Calculated properties

Crystal	Symmetry	Case	Functional	Remark	Result
trigonal GaInCu2O4	#164	point defect Sn_Ga, 1 out of 4	DFT (PBE)	-	unit-cell parameter a 3.245 Å; cell length c 11.71 Å; average distance from the dopant site to its 6 nearest neighbors 2.178 Å
monoclinic GaAlIn2P2As2	#6	-	DFT (PBEsol)	-	ρ 4.673 g/cc; mean nearest-neighbor separation 2.450 Å; unit-cell parameter a 6.646 Å; lattice parameter b 4.055 Å; cell length c 7.096 Å; angle β between the conventional lattice vectors a and c 90.13 deg
GaAlS3	Cc	(010) surface, 9.6 Å film	DFT (r2SCAN)	-	VBM depth below vacuum 6.6 eV
tetragonal ordered Hf0.5Zr0.5O2	#88	(110) face, thickness t = 3.6 Å	DFT (LDA)	doubtful: it includes the strain energy of another functional's geometry	surface energy per unit area 1.2 J m⁻²
NiS	Fm-3m	(001) surface, 14.0 Å film	DFT (r2SCAN)	doubtful: it includes the strain energy of another functional's geometry	surface energy per unit area 0.5 J m⁻²
cubic Zn4SO3	#215	-	DFT (PBE)	-	bulk elastic modulus 108 GPa
rhombohedral InBP2	#160	-	DFT (PBE)	without LO-TO splitting	highest phonon wavenumber at q = 0 (without LO–TO splitting) 712 1/cm
orthorhombic PdSe2	#61	neutral point defect V_Se, 24-atom simulation cell, Se-rich chemical potentials	MACE-MPA-0 (machine-learned potential)	doubtful: it includes the strain energy of another functional's geometry	formation energy 0.7 eV